Simulation summary

wurtzite ZnO (P63mc), interstitial N, charge 0, spin 1/2, about Cs symmetry, nucleus: Zn with 1 N at 1.93 Å and 3 O at 1.96 to 1.97 Å, 1.93 Å from the atom with the most spin
functional: DD-PBE0 on HSE06 geometries
remark: the isotropic part lacks core polarization
⁶⁷Zn Fermi contact parameter a: -25.8 MHz
b(⁶⁷Zn) (hyperfine convention A∥ = a + 2b): -1.20 MHz